Simulation summary

We ran HSE06+BSE on Sc$_{3}$SbIn$_{2}$F$_{14}$ (Imm2) (P = 10 GPa) and found that its binding energy of the lowest direct exciton is 1.026 eV, its energy of the lowest bright exciton is 3.906 eV and its refractive index at 589 nm with excitons is 1.952.

When Cu3Ga (Pm-3m) is calculated with vdW-DF3-opt1, the volume is 12.1 Å³ per atom.

When Cd$_{2}$Sc$_{3}$AlO$_{8}$ (R$\bar{3}$m) is calculated with WC (remark: doubtful: it includes the strain energy of another functional's geometry), the energy of formation is -2.78 eV per atom.

When MnFe$_{4}$ (C2/m) (under biaxial strain of +1.2% in the (001) plane) is calculated with PBEsol, the volume is 11.1 Å³ per atom.

We ran r2SCAN on Lu3CP (Cmcm) (on the lattice of Sc3CP) and found that its elastic Debye temperature is 345.8 K.

We ran HSE06+D3(BJ) on 2H-NbSe$_{2}$ (P6$_{3}$/mmc) (remark: doubtful: a label or description may not fit the structure that was computed) and found that its density of states within about 0.2 eV of the Fermi level is 0.736 states/eV per atom, its shear modulus (Hill average) is 30.65 GPa, its Young's modulus (Hill average) is 78.60 GPa and its energy relative to the octahedral (1T) structure is -27.65 meV/atom.

When Cs$_{2}$KNiF$_{6}$ (Fm$\bar{3}$m) is calculated with PET-OMat-S (machine-learned potential), the shear modulus (Hill average) is 13.87 GPa, the Young's modulus (Hill average) is 36.39 GPa, the elastic constant C11 is 57.74 GPa, the elastic constant C12 is 19.43 GPa, the elastic constant C44 is 11.16 GPa and the Poisson's ratio (Hill average) is 0.312.

When unstrained Co (α) is measured, the density is 8.9 g/cm³ (293 K). We ran PBEsol on ε-Co (P4$_{1}$32) (under biaxial strain of -4.5% in the (110) plane) and found that its density is 9.662 g/cm³, its mean distance to the nearest neighbour is 2.269 Å, its shortest distance from Co to its first shell of neighbours is 2.186 Å, its longest distance from Co to its first shell of neighbours is 2.670 Å and its strain normal to the (110) plane is 4.762 %.

When MnH2 (manganese dihydride) (Fm-3m) is calculated with PBEsol, the density of states within about 0.4 eV of the Fermi level is 0.392 states/eV per atom, the spin polarisation near the Fermi level is -26.91 %, the shear modulus (Hill average) is 55.88 GPa, the Young's modulus (Hill average) is 147.9 GPa, the largest spin moment on one atom is 2.465 μB and the Poisson's ratio (Hill average) is 0.324.

When ordered MgSb$_{0.5}$As$_{1.5}$ (Cmc2$_{1}$) (P = 1 GPa) is calculated with HSE06, the lattice constant a is 12.79 Å, the lattice constant b is 7.330 Å, the lattice constant c is 6.908 Å, the density is 4.051 g/cm³, the mean distance to the nearest neighbour is 2.563 Å and the shortest distance from Sb to its first shell of neighbours is 2.530 Å.

When WSBr$_{2}$I$_{2}$ (P1) is calculated with HSE06, the calculated smallest direct gap is 1.412 eV and the hole mass (harmonic mean over directions) is 3.705 m_e.

We ran vdW-DF-cx on ZrPt$_{2}$S$_{6}$ (C2/m) (under uniaxial strain of -1% in the [010] direction) and found that its calculated band gap is 0.93 eV.

When C$_{30}$H$_{32}$N$_{2}$O$_{2}$ (P$\bar{1}$) is calculated with rVV10 (remark: without LO-TO splitting), the top optical phonon is 3126 cm⁻¹.

We ran PBEsol+DMFT on Co$_{3}$Ga (Pm$\bar{3}$m) (under biaxial strain of -1% in the (001) plane) and found that its largest lasting moment of a d shell in the paramagnet is 0.710 μB, its largest instantaneous moment of a d shell is 1.553 μB and its mass enhancement of the quasiparticles is 2.237.

When ordered SnTaS$_{0.5}$Se$_{3.5}$ (P3m1) (+1.6% biaxial strain in (0001), no Poisson relaxation) is calculated with LDA, the density of states within about 0.4 eV of the Fermi level is 0.372 states/eV per atom.

When MgGaF$_{5}$ (C2/c) is calculated with GW (G0W0 from HSE06), the calculated smallest direct gap is 10.57 eV.

We ran PBEsol on Li$_{2}$ZnBr$_{2}$I$_{2}$ (P1) (under uniaxial strain of +2% in the [010] direction) and found that its hole mass (harmonic mean over directions) is 1.001 m_e, its energy relative to the unstrained cell is 0.368 meV/atom and its uniaxial stress, positive in tension is 0.202 GPa.

When chalcopyrite CuAlS$_{2}$ is calculated with LDA, the shear modulus (Hill average) is 38.43 GPa, the Young's modulus (Hill average) is 101.7 GPa, the elastic constant C11 is 127.0 GPa, the elastic constant C12 is 78.37 GPa and the elastic constant C13 is 80.29 GPa.

We ran WC on ordered KZr$_{0.5}$Ti$_{0.5}$O$_{3}$ (Cm) and found that its calculated band gap is 2.20 eV.

We ran PET-OMAD-S (machine-learned potential) on ordered BaCuP$_{0.5}$As$_{0.5}$ (P$\bar{6}$m2) and found that its volume is 23.5 Å³ per atom.

When Ca2MgRu2 (Immm) is calculated with PBEsol, the energy of formation is 0.09 eV per atom.

When MnNbO$_{3}$ (R$\bar{3}$c) is calculated with v2-sregTM, the density of states within about 0.2 eV of the Fermi level is 0.295 states/eV per atom, the spin polarisation near the Fermi level is -81.35 % and the largest spin moment on one atom is 4.316 μB.

When CH$_{3}$N$_{3}$O$_{2}$S (P$\bar{1}$) is calculated with r²SCAN+D3(BJ), the energy of formation is -0.22 eV per atom.

Measurements on AsCu3 (phase not stated) find a formation enthalpy of -2.8 kcal/mol, or -0.0304 eV/atom (298 K). When AsCu$_{3}$ (Pm$\bar{3}$m) is calculated with PBEsol, the energy of formation is 0.01 eV per atom.